Simulation summary

When cobalt niobium sulfide (CoNb<sub>3</sub>S<sub>6</sub>) [#182] is calculated with SevenNet-0 (machine-learned potential), the atomic volume is 17.0 Å3/atom.